First-principles data

tetragonal Ir₂TlAs₂ (iridium thallium arsenide) (I4/mmm, #139) by DFT-PBEsol => heat of formation -0.16 eV/atom